Relaxed structures from a DFT study of Zr substituting for Cu at the (112)[1-10] symmetric tilt grain boundary in θ-CuAl2

They can include metastable forms and reference structures, such as a clean host or a free molecule. Learned potentials proposed many of the starting structures, and made any amorphous part.

A periodic cell (Al92Cu45Zr), relaxed in r2SCAN with the first 26 atoms held:
138
Lattice="8.4873 4.8752 0 0 9.7504 0 0 0 24.1337" pbc="T T T"
Cu 2.206 10.492 0.028
Al 5.259 6.214 0.235
Cu 5.397 8.657 0.212
Al 5.373 11.349 0.301
Al 1.018 3.475 0.866
Al 1.043 8.431 1.056
Cu 7.33 7.245 1.544
Cu 3.241 7.186 1.645
Cu 7.439 12.091 1.563
Cu 3.236 2.311 1.651
Al 3.938 4.649 1.85
Al 6.684 4.675 1.794
Al 3.839 9.618 1.832
Al 6.823 9.653 1.849
Cu 1.075 7.252 22.241
Cu 5.279 7.357 22.188
Al 4.603 9.841 22.171
Cu 5.276 12.266 22.185
Cu 1.073 2.346 22.286
Al 7.438 8.477 22.813
Al 7.352 13.242 23.09
Al 3.236 3.047 23.456
Al 3.141 7.976 23.458
Al 8.261 5.855 23.911
Al 8.46 10.733 23.936
Cu 2.489 5.522 24.067
Al 1.063 1.104 2.395
Al 1.109 5.886 2.38
Al 5.313 7.309 3.077
Al 5.33 12.137 3.063
Cu 7.422 6.047 3.742
Al 2.39 3.552 3.797
Cu 3.197 6.026 3.786
Al 2.402 8.424 3.8
Al 8.223 8.439 3.79
Cu 3.187 10.917 3.815
Cu 7.461 10.948 3.787
Al 8.229 13.341 3.772
Al 5.317 4.747 4.436
Al 5.311 9.632 4.442
Al 1.047 1.245 5.19
Al 1.071 6.126 5.198
Cu 7.424 4.857 5.848
Al 6.647 7.314 5.828
Cu 7.413 9.746 5.846
Al 3.975 2.415 5.856
Cu 3.187 4.847 5.854
Al 3.952 7.288 5.859
Cu 3.173 9.723 5.862
Al 6.668 12.18 5.867
Al 1.027 3.601 6.473
Al 1.037 8.467 6.504
Al 5.328 4.934 7.24
Al 5.292 9.854 7.264
Cu 3.146 3.647 7.904
Al 2.342 6.162 7.891
Al 8.142 6.173 7.9
Cu 3.158 8.523 7.925
Cu 7.393 8.582 7.932
Al 2.328 11.043 7.856
Al 8.156 11.035 7.952
Cu 7.413 13.398 7.973
Al 5.298 7.282 8.59
Al 5.313 12.16 8.677
Al 1.044 3.993 9.246
Al 1.047 8.484 9.283
Al 4.016 5.025 9.68
Al 3.822 9.9 9.776
Al 6.86 4.957 9.947
Al 6.709 9.877 9.945
Cu 3.164 2.579 10.106
Cu 3.221 7.355 10.126
Cu 7.331 7.448 10.115
Al 0.998 1.322 10.343
Cu 7.395 12.259 10.339
Al 1.144 6.207 11.024
Al 5.395 6.576 11.451
Al 5.121 11.418 11.498
Al 0.329 3.683 11.804
Al 0.433 8.913 11.908
Al 3.788 4 12.028
Al 3.691 8.763 12.087
Cu 6.446 4.132 12.217
Cu 6.399 8.922 12.182
Cu 3.21 6.41 12.593
Zr 2.294 1.808 12.846
Al 7.421 11.118 12.845
Al 7.679 6.238 13.151
Cu 1.051 7.107 13.642
Al 1.874 4.72 13.78
Cu 5.33 7.482 13.786
Cu 5.22 12.377 13.759
Al 4.697 10.029 14.041
Al 4.855 5.123 14.054
Al 1.969 9.284 14.076
Al 7.443 8.752 14.511
Al 7.489 13.443 14.52
Al 3.232 7.179 15.204
Al 3.313 2.426 15.449
Al 0.518 1.184 15.67
Cu 1.121 3.577 15.775
Al 0.346 5.978 15.828
Cu 5.393 3.734 15.964
Al 6.298 6.245 15.989
Cu 1.028 8.338 15.963
Cu 5.318 8.598 15.954
Al 6.181 11.076 16.011
Al 3.209 4.941 16.605
Al 3.18 9.699 16.648
Al 7.459 8.503 17.299
Al 7.427 13.341 17.383
Al 1.816 2.385 17.924
Cu 1.075 4.808 17.947
Cu 1.046 9.723 17.931
Cu 5.326 4.925 18.021
Al 1.829 7.24 18.005
Al 4.534 7.34 18.005
Cu 5.304 9.767 18.046
Al 4.546 12.235 18.015
Al 7.44 6.162 18.613
Al 7.434 10.982 18.634
Al 3.185 4.828 19.4
Al 3.165 9.686 19.417
Cu 1.042 1.195 20.018
Al 0.239 3.57 20
Cu 1.026 6.06 20.033
Al 0.253 8.453 20.024
Al 6.086 3.667 20.09
Cu 5.306 6.135 20.082
Al 6.075 8.548 20.105
Cu 5.282 10.998 20.091
Al 3.141 2.48 20.706
Al 3.146 7.35 20.706
Al 7.413 5.929 21.387
Al 7.41 10.919 21.419
Al 1.737 4.735 21.925
Al 1.758 9.647 21.94
Al 4.556 4.921 22.089

A periodic cell (Al92Cu45Zr), relaxed in r2SCAN with the first 26 atoms held:
138
Lattice="8.4873 4.8752 0 0 9.7504 0 0 0 24.1337" pbc="T T T"
Cu 2.206 10.492 0.028
Al 5.259 6.214 0.235
Cu 5.397 8.657 0.212
Al 5.373 11.349 0.301
Al 1.018 3.475 0.866
Al 1.043 8.431 1.056
Cu 7.33 7.245 1.544
Cu 3.241 7.186 1.645
Cu 7.439 12.091 1.563
Cu 3.236 2.311 1.651
Al 3.938 4.649 1.85
Al 6.684 4.675 1.794
Al 3.839 9.618 1.832
Al 6.823 9.653 1.849
Cu 1.075 7.252 22.241
Cu 5.279 7.357 22.188
Al 4.603 9.841 22.171
Cu 5.276 12.266 22.185
Cu 1.073 2.346 22.286
Al 7.438 8.477 22.813
Al 7.352 13.242 23.09
Al 3.236 3.047 23.456
Al 3.141 7.976 23.458
Al 8.261 5.855 23.911
Al 8.46 10.733 23.936
Cu 2.489 5.522 24.067
Al 1.114 1.1 2.393
Al 1.159 5.873 2.369
Al 5.346 7.285 3.07
Al 5.372 12.119 3.058
Cu 7.499 6.03 3.723
Al 8.301 8.413 3.736
Al 8.303 13.318 3.726
Al 2.465 3.521 3.809
Cu 3.27 6.002 3.792
Al 2.478 8.4 3.826
Cu 3.269 10.886 3.813
Cu 7.549 10.92 3.772
Al 5.416 4.731 4.421
Al 5.417 9.603 4.435
Al 1.169 1.19 5.191
Al 1.183 6.077 5.197
Al 4.099 2.362 5.834
Cu 3.332 4.796 5.847
Cu 7.563 4.812 5.801
Al 4.108 7.248 5.835
Al 6.799 7.237 5.834
Cu 7.556 9.671 5.814
Al 6.791 12.127 5.822
Cu 3.325 9.682 5.866
Al 1.213 3.546 6.431
Al 1.227 8.436 6.497
Al 5.472 4.862 7.242
Al 5.469 9.742 7.262
Al 8.406 10.918 7.829
Cu 3.384 3.588 7.911
Al 2.637 6.05 7.896
Al 8.399 6.051 7.892
Cu 3.367 8.485 7.933
Cu 7.6 8.465 7.888
Cu 7.621 13.354 7.857
Al 2.599 10.915 7.957
Al 5.49 7.213 8.534
Al 5.513 12.1 8.503
Al 1.274 3.574 9.133
Al 1.237 8.626 9.319
Al 6.836 4.9 9.827
Al 6.842 9.721 9.879
Cu 7.729 12.116 9.936
Al 4.135 4.83 10.01
Cu 3.336 7.294 10.026
Cu 3.353 2.401 10.051
Cu 7.669 7.258 10.052
Al 4.064 9.762 10.065
Al 1.37 5.981 10.401
Al 1.359 1.116 10.798
Al 5.456 7.318 11.219
Al 5.55 12.045 11.151
Al 0.554 3.758 11.609
Al 8.173 13.612 11.932
Cu 5.821 4.805 12.13
Cu 3.457 5.969 12.171
Al 2.977 8.408 12.244
Cu 5.717 9.656 12.158
Al 7.894 10.911 12.204
Al 3.354 3.282 12.399
Al 7.606 6.566 12.587
Cu 1.088 2.692 13.674
Cu 0.783 7.513 13.698
Cu 5.224 7.465 13.656
Al 1.508 10.014 13.711
Al 1.677 5.158 13.764
Zr 6.017 12.107 13.841
Al 4.222 9.963 14.076
Al 4.457 5.044 14.178
Al 7.154 9.062 14.322
Al 7.294 4.645 14.519
Al 3.01 7.427 15.031
Al 3.183 2.548 15.12
Cu 0.908 3.847 15.776
Al 0.049 6.283 15.8
Cu 0.887 8.698 15.819
Al 0.235 1.474 15.899
Cu 5.109 8.579 15.943
Cu 5.205 3.746 16.041
Al 5.976 6.331 16.084
Al 5.847 11.007 16.25
Al 3.06 5.112 16.569
Al 3.027 9.932 16.6
Al 7.295 8.582 17.247
Al 7.306 13.424 17.343
Al 1.71 2.549 17.929
Cu 0.93 4.965 17.894
Al 1.648 7.394 17.891
Cu 0.929 9.839 17.932
Al 4.363 2.548 18.124
Cu 5.189 4.965 18.054
Al 4.34 7.378 18.062
Cu 5.124 9.757 18.098
Al 7.325 6.249 18.642
Al 7.309 11.075 18.645
Al 3.061 4.872 19.399
Al 3.037 9.728 19.415
Cu 0.957 1.272 20.028
Al 0.168 3.647 19.984
Cu 0.95 6.129 20.004
Al 0.188 8.525 20.022
Al 6.017 3.695 20.096
Cu 5.214 6.153 20.099
Al 6.007 8.558 20.093
Cu 5.215 11.017 20.119
Al 3.094 2.518 20.713
Al 3.089 7.388 20.708
Al 7.359 5.936 21.405
Al 7.373 10.918 21.421
Al 1.705 4.752 21.909
Al 1.732 9.663 21.933
Al 4.517 4.932 22.108

A slab (Al92Cu45Zr), relaxed in r2SCAN with the first 26 atoms held:
138
Lattice="8.4873 4.8752 0 0 9.7504 0 0 0 36.73" pbc="T T F"
Al 4.653 9.861 16.33
Cu 5.326 12.283 16.344
Cu 1.134 2.365 16.442
Cu 1.128 7.278 16.404
Cu 5.34 7.372 16.353
Al 7.498 8.501 16.944
Al 7.402 13.268 17.236
Al 3.289 3.054 17.622
Al 3.202 7.982 17.62
Al 0.022 5.878 18.091
Al 8.321 5.877 18.073
Cu 2.542 5.522 18.235
Cu 2.274 10.495 18.33
Al 5.314 6.227 18.544
Cu 5.461 8.673 18.502
Al 5.428 11.358 18.605
Al 1.071 3.484 19.176
Al 1.094 8.432 19.334
Cu 7.394 7.242 19.864
Cu 7.496 12.094 19.878
Cu 3.29 2.313 19.969
Cu 3.291 7.186 19.957
Al 6.75 4.679 20.083
Al 3.899 9.619 20.14
Al 6.899 9.654 20.135
Al 3.986 4.658 20.159
Al 3.202 2.144 6.705
Al 3.206 7.769 6.731
Al 0.696 4.845 7.031
Al 5.688 4.856 7.061
Al 7.674 6.258 7.518
Al 7.202 11.124 7.514
Cu 1.117 7.281 7.802
Cu 5.285 7.288 7.826
Cu 1.176 2.58 7.853
Al 1.753 9.813 7.881
Al 4.638 9.815 7.915
Cu 5.224 12.334 7.864
Zr 3.188 4.931 8.052
Al 7.342 8.627 8.638
Al 7.54 13.494 8.626
Al 3.206 2.408 9.484
Al 3.207 7.37 9.499
Al 0.428 6.128 9.879
Al 5.978 6.145 9.911
Cu 1.109 3.757 9.964
Cu 5.294 3.768 9.976
Cu 1.084 8.603 10.013
Al 0.314 1.329 10.058
Cu 5.316 8.614 10.05
Al 6.089 11.088 10.079
Al 3.198 9.834 10.712
Al 3.2 5.002 10.833
Al 7.456 8.559 11.411
Al 7.426 13.434 11.407
Al 1.833 2.506 12.095
Cu 1.047 4.938 12.094
Cu 5.345 4.948 12.123
Al 1.822 7.378 12.102
Al 4.558 7.39 12.127
Cu 1.056 9.804 12.107
Al 4.567 12.274 12.118
Cu 5.335 9.822 12.156
Al 7.443 6.222 12.723
Al 7.439 11.097 12.735
Al 3.191 9.736 13.503
Al 3.199 4.877 13.555
Cu 1.068 1.266 14.176
Al 0.256 3.642 14.15
Al 6.097 3.703 14.217
Cu 1.056 6.138 14.176
Cu 5.328 6.165 14.213
Al 0.269 8.525 14.171
Al 6.09 8.584 14.234
Cu 5.313 11.037 14.228
Al 3.193 7.401 14.848
Al 3.188 2.526 14.852
Al 7.447 5.955 15.533
Al 7.448 10.957 15.554
Al 1.77 4.773 16.082
Al 1.826 9.682 16.08
Al 4.602 4.947 16.253
Al 1.143 1.105 20.709
Al 1.186 5.891 20.692
Al 5.376 7.292 21.398
Al 5.401 12.124 21.386
Cu 7.507 6.039 22.042
Al 2.464 3.542 22.137
Cu 3.274 6.017 22.137
Al 2.486 8.416 22.136
Al 8.301 8.425 22.089
Cu 7.551 10.931 22.09
Al 8.311 13.33 22.07
Cu 3.27 10.903 22.158
Al 5.393 4.733 22.741
Al 5.397 9.609 22.74
Al 1.134 1.23 23.539
Al 1.154 6.109 23.553
Cu 7.522 4.836 24.134
Al 6.742 12.143 24.149
Cu 3.243 4.813 24.217
Al 6.741 7.264 24.151
Cu 3.243 9.691 24.221
Cu 7.526 9.708 24.152
Al 4.004 2.396 24.257
Al 4.002 7.268 24.252
Al 1.145 3.569 24.907
Al 1.145 8.451 24.907
Al 5.358 4.92 25.491
Al 5.358 9.796 25.485
Al 8.347 6.107 26.234
Cu 7.501 8.462 26.222
Al 8.344 10.984 26.247
Cu 7.501 13.341 26.211
Al 2.526 6.095 26.349
Cu 3.227 3.638 26.36
Cu 3.232 8.515 26.36
Al 2.53 10.969 26.356
Al 5.306 7.291 26.993
Al 5.305 12.177 26.994
Al 1.042 3.642 27.784
Al 1.04 8.518 27.775
Al 6.459 9.88 27.848
Al 6.481 5.004 27.853
Cu 7.355 7.358 28.54
Cu 7.356 12.23 28.537
Cu 3.256 2.388 28.599
Al 3.436 4.829 28.605
Cu 3.256 7.265 28.593
Al 3.428 9.702 28.619
Al 1.002 1.216 28.954
Al 1.008 6.096 28.952
Cu 5.363 3.727 29.61
Cu 5.36 8.602 29.614
Al 5.335 6.231 29.935
Al 5.335 11.108 29.94
Al 7.636 4.587 30.2
Al 7.633 9.478 30.187

A slab (Al92Cu45Zr), relaxed in r2SCAN with the first 26 atoms held:
138
Lattice="8.4873 4.8752 0 0 9.7504 0 0 0 36.73" pbc="T T F"
Al 4.653 9.861 16.33
Cu 5.326 12.283 16.344
Cu 1.134 2.365 16.442
Cu 1.128 7.278 16.404
Cu 5.34 7.372 16.353
Al 7.498 8.501 16.944
Al 7.402 13.268 17.236
Al 3.289 3.054 17.622
Al 3.202 7.982 17.62
Al 0.022 5.878 18.091
Al 8.321 5.877 18.073
Cu 2.542 5.522 18.235
Cu 2.274 10.495 18.33
Al 5.314 6.227 18.544
Cu 5.461 8.673 18.502
Al 5.428 11.358 18.605
Al 1.071 3.484 19.176
Al 1.094 8.432 19.334
Cu 7.394 7.242 19.864
Cu 7.496 12.094 19.878
Cu 3.29 2.313 19.969
Cu 3.291 7.186 19.957
Al 6.75 4.679 20.083
Al 3.899 9.619 20.14
Al 6.899 9.654 20.135
Al 3.986 4.658 20.159
Al 3.208 8.312 6.543
Al 3.202 3.48 6.977
Cu 3.2 6.04 7.181
Al 7.558 6.229 7.543
Al 7.325 11.101 7.538
Al 1.129 4.96 7.659
Al 5.262 4.967 7.69
Cu 1.135 7.434 7.793
Cu 5.272 7.441 7.806
Cu 1.139 2.537 7.92
Cu 5.266 12.292 7.931
Al 1.753 9.943 7.957
Al 4.642 9.948 7.976
Al 7.393 8.647 8.605
Al 7.493 13.517 8.596
Al 3.205 7.393 9.35
Al 3.206 2.399 9.471
Cu 1.095 3.788 10.005
Cu 5.313 3.794 10.024
Al 0.335 6.22 10.022
Al 6.066 6.236 10.046
Cu 1.069 8.614 10.011
Cu 5.327 8.625 10.041
Al 0.317 1.346 10.063
Al 6.086 11.108 10.081
Al 3.202 5.054 10.682
Al 3.196 9.831 10.71
Al 7.442 8.578 11.436
Al 7.439 13.452 11.436
Al 1.839 2.513 12.097
Cu 1.076 4.946 12.103
Cu 5.318 4.96 12.13
Al 1.843 7.389 12.09
Al 4.544 7.403 12.112
Cu 1.065 9.821 12.106
Cu 5.323 9.84 12.147
Al 4.559 12.284 12.12
Al 7.44 6.227 12.748
Al 7.44 11.1 12.753
Al 3.197 4.884 13.524
Al 3.191 9.728 13.518
Cu 1.067 1.269 14.182
Al 0.256 3.645 14.151
Al 6.098 3.705 14.21
Cu 1.059 6.145 14.174
Cu 5.324 6.172 14.214
Al 0.271 8.526 14.165
Al 6.087 8.586 14.227
Cu 5.314 11.037 14.23
Al 3.188 2.527 14.852
Al 3.191 7.406 14.861
Al 7.442 5.95 15.544
Al 7.452 10.95 15.558
Al 1.78 4.775 16.071
Al 1.816 9.681 16.085
Al 4.599 4.946 16.241
Al 1.143 1.102 20.706
Al 1.181 5.897 20.694
Al 5.376 7.296 21.39
Al 5.403 12.129 21.386
Cu 7.507 6.049 22.046
Al 2.468 3.544 22.13
Cu 3.282 6.021 22.125
Al 2.484 8.416 22.126
Al 8.298 8.435 22.103
Cu 3.274 10.897 22.149
Cu 7.543 10.934 22.109
Al 8.302 13.338 22.079
Al 5.412 4.745 22.75
Al 5.4 9.611 22.756
Al 1.138 1.225 23.527
Al 1.162 6.128 23.533
Al 4.051 2.394 24.217
Cu 3.282 4.828 24.194
Cu 7.529 4.87 24.152
Al 4.038 7.272 24.224
Al 6.765 7.296 24.191
Cu 3.257 9.684 24.215
Cu 7.515 9.714 24.181
Al 6.747 12.178 24.176
Al 1.149 3.596 24.811
Al 1.138 8.459 24.909
Al 5.393 5.028 25.54
Al 5.365 9.822 25.546
Al 8.331 6.165 26.249
Al 8.279 11.022 26.208
Cu 3.303 3.655 26.297
Al 2.486 6.09 26.309
Cu 3.264 8.461 26.324
Cu 7.5 8.536 26.331
Al 2.537 10.97 26.254
Cu 7.513 13.393 26.255
Al 5.383 12.271 27.02
Al 5.368 7.389 27.149
Al 1.213 3.555 27.53
Al 1.042 8.336 27.765
Al 6.545 5.097 27.932
Al 6.416 10.018 28.003
Cu 3.255 2.398 28.493
Al 3.409 9.66 28.48
Al 3.42 4.844 28.57
Cu 3.166 7.228 28.591
Al 1.093 1.029 28.746
Cu 7.314 12.348 28.789
Al 0.776 5.844 28.899
Zr 7.592 7.656 29.159
Cu 5.294 3.809 29.631
Cu 5.177 8.744 29.77
Al 5.186 6.311 29.928
Al 4.932 11.243 30.009
Al 7.486 4.891 30.305
Al 7.189 10.169 30.557

A slab (Al92Cu45Zr), relaxed in r2SCAN with the first 26 atoms held:
138
Lattice="8.4873 4.8752 0 0 9.7504 0 0 0 36.73" pbc="T T F"
Al 4.653 9.861 16.33
Cu 5.326 12.283 16.344
Cu 1.134 2.365 16.442
Cu 1.128 7.278 16.404
Cu 5.34 7.372 16.353
Al 7.498 8.501 16.944
Al 7.402 13.268 17.236
Al 3.289 3.054 17.622
Al 3.202 7.982 17.62
Al 0.022 5.878 18.091
Al 8.321 5.877 18.073
Cu 2.542 5.522 18.235
Cu 2.274 10.495 18.33
Al 5.314 6.227 18.544
Cu 5.461 8.673 18.502
Al 5.428 11.358 18.605
Al 1.071 3.484 19.176
Al 1.094 8.432 19.334
Cu 7.394 7.242 19.864
Cu 7.496 12.094 19.878
Cu 3.29 2.313 19.969
Cu 3.291 7.186 19.957
Al 6.75 4.679 20.083
Al 3.899 9.619 20.14
Al 6.899 9.654 20.135
Al 3.986 4.658 20.159
Al 3.207 8.311 6.54
Al 3.203 3.478 6.974
Cu 3.2 6.039 7.179
Al 7.558 6.226 7.54
Al 7.324 11.097 7.537
Al 1.129 4.958 7.657
Al 5.261 4.965 7.689
Cu 1.135 7.432 7.79
Cu 5.272 7.439 7.804
Cu 1.14 2.535 7.917
Cu 5.266 12.291 7.929
Al 1.752 9.941 7.952
Al 4.642 9.945 7.974
Al 7.393 8.644 8.603
Al 7.493 13.515 8.594
Al 3.205 7.391 9.347
Al 3.206 2.397 9.468
Cu 1.095 3.786 10.002
Cu 5.314 3.792 10.023
Al 0.336 6.218 10.02
Al 6.067 6.234 10.044
Cu 1.069 8.612 10.008
Cu 5.327 8.623 10.039
Al 0.319 1.345 10.06
Al 6.085 11.105 10.079
Al 3.203 5.053 10.68
Al 3.196 9.829 10.709
Al 7.442 8.576 11.434
Al 7.439 13.45 11.435
Al 1.84 2.511 12.095
Cu 1.077 4.943 12.101
Cu 5.319 4.959 12.129
Al 1.843 7.386 12.087
Al 4.543 7.402 12.112
Cu 1.067 9.819 12.104
Cu 5.324 9.839 12.145
Al 4.559 12.282 12.118
Al 7.441 6.225 12.747
Al 7.442 11.097 12.753
Al 3.197 4.879 13.524
Al 3.193 9.726 13.518
Al 0.257 3.643 14.149
Cu 1.067 1.266 14.18
Al 6.098 3.704 14.209
Cu 1.059 6.143 14.173
Cu 5.324 6.171 14.212
Al 0.272 8.525 14.163
Al 6.085 8.586 14.226
Cu 5.315 11.036 14.23
Al 3.187 2.525 14.854
Al 3.192 7.405 14.861
Al 7.442 5.949 15.543
Al 7.453 10.948 15.559
Al 1.778 4.774 16.072
Al 1.815 9.68 16.085
Al 4.596 4.948 16.239
Al 1.141 1.107 20.708
Al 1.183 5.889 20.694
Al 5.375 7.307 21.393
Al 5.402 12.122 21.387
Cu 7.501 6.051 22.043
Al 2.46 3.542 22.127
Cu 3.28 6.019 22.123
Al 2.497 8.423 22.147
Al 8.291 8.438 22.116
Cu 3.274 10.901 22.149
Cu 7.545 10.929 22.103
Al 8.313 13.33 22.071
Al 5.394 4.74 22.744
Al 5.404 9.616 22.789
Al 1.148 1.237 23.532
Al 1.154 6.106 23.538
Cu 7.533 4.86 24.122
Al 4.022 2.397 24.237
Cu 3.247 4.823 24.197
Al 4.034 7.273 24.228
Al 6.758 7.28 24.207
Cu 3.293 9.712 24.228
Cu 7.51 9.72 24.195
Al 6.74 12.148 24.161
Al 1.113 3.587 24.871
Al 1.196 8.484 24.859
Al 5.381 4.907 25.509
Al 5.396 9.86 25.661
Al 8.343 10.987 26.247
Cu 7.559 13.377 26.156
Cu 3.23 3.636 26.293
Al 2.569 6.111 26.333
Al 8.304 6.104 26.273
Cu 3.292 8.528 26.349
Cu 7.47 8.537 26.329
Al 2.514 10.962 26.339
Al 5.36 7.238 26.979
Al 5.329 12.221 27.053
Al 1.113 3.645 27.669
Al 1.181 8.64 27.712
Al 6.527 4.848 27.972
Al 6.596 10.087 28.228
Cu 7.578 12.315 28.36
Cu 3.212 2.433 28.491
Al 3.669 4.825 28.525
Cu 7.428 7.163 28.455
Al 3.82 9.83 28.542
Cu 3.349 7.31 28.566
Al 1.149 6.075 28.854
Al 1.153 1.281 29.154
Cu 5.529 8.358 29.485
Zr 5.42 3.131 29.996
Al 5.512 6.028 30.091
Al 8.252 8.778 30.075
Al 7.991 14.113 30.219
Al 7.611 11.262 30.693
